First-principles data

Formula  Space group  Case  Theory  Result
K₃AuSn₄  Pmmn, No. 59  -  HSE06  calculated largest E_g near the Fermi energy 0.837 eV; calculated energy gap between occupied and unoccupied states 0.837 eV
hexagonal pentaniobium trisilicide  -  point defect W_Si, 1 of 12 replaced  PBEsol  substitutional energy 3.06 eV